{"formula": "Ba2W2N5", "sg": "C2/m", "xc": "r2SCAN+rVV10", "DOS at EF [per eV per atom]": 0.122}